Simulation summary

tetragonal SrPd2As2 in I4/mmm by PET-MAD-S 1.6 (machine-learned potential) → volume 19.9 Å³/atom